Within r²SCAN+rVV10, michenerite (BiPdTe) is found to have a plasma frequency of 3.48 eV, an rms band velocity at the Fermi level of 5.00 ×10⁵ m/s and an electrical resistivity times electron MFP of 21.6 ×10⁻¹⁶ Ω m².

Within r2SCAN, Cu2RuGa (P4/mmm) is found to have an electronic density of states at the Fermi level N(E_F) of 0.37 per eV per atom.